Q: What does TASK give for near-interface N_O in an a-Al<sub>2</sub>O<sub>3</sub>/a-InGaZnO<sub>4</sub> stack (a-Al<sub>2</sub>O<sub>3</sub> side, 5.2 Å from interface 2, site with 3 Al nearest neighbors) (remark: one site in one model; the glass itself may hold the carrier; a nearby site is lower; a lower state of another sort isn't counted; includes a wider rearrangement of the stack; not converged with the cell's size; an unsure charge correction; the same calculation in HSE06 missed its lab check)?
A: The transition level above valence band of amorphous InGaZnO4 (+5/+4) is 0.61 eV.

Q: What does r2SCAN give for interstitial O near the interface of amorphous SiO2 on amorphous InGaZnO4 (model 2) (4.0 Å into the amorphous InGaZnO4 from interface 2, bonded to 2 In + 1 Zn at charge +1, bonded to 2 In + 1 Zn at charge -2) (remark: one site in one model; the glass itself may hold the carrier; the defect moves or rebonds away from this site; not converged with the cell's size; the same calculation in HSE06 missed its lab check)?
A: The transition level above valence band of amorphous InGaZnO4 (0/-2) is 0.96 eV.